DFT results

r2SCAN run on Ta2OsPtSn2 (space group P-4m2), no spin finished: average volume per atom = 20 Å³/atom